Calculated properties

Calculations on a surface Ta atom (bonded to 10 Ta, and to 2 N of the adsorbate; 0.1 Å below the adsorbate-free surface's top heavy atom; one of 2 alike) beside reacted N2O (split into N2 (on Ta) and O (on Ta)) on bare (110)-oriented tantalum surface (areal coverage of 0.81 per square nanometer) with RPBE ΔSCF on r²SCAN+rVV10 geometries (remark: other products may be lower) yield a Ta 4f7/2 core-level binding energy relative to EF (calibrated against one experimental peak) of 22.11 eV and a Ta 4f7/2 binding energy shift relative to the substrate peak of 0.55 eV.
With r²SCAN ΔSCF on r²SCAN+rVV10 geometries, we obtain for a surface Ta atom (bonded to 5 N and H, and to C of the adsorbate; 0.6 Å below the adsorbate-free surface's top heavy atom) beside intact adsorbed GaEt3 on clean, distorted cubic TaN(100) surface (areal coverage of 0.65 per square nanometer) (remark: its lab check passed, but had no case like this; the thin slab distorts; the surface is metastable, as it has a lower form; the slab is probably too thin, so it may be 0.4 eV off; its calibration, in a metal, may not carry over) a Ta 4f7/2 core-level binding energy relative to EF (calibrated against one experimental peak) of 23.97 eV.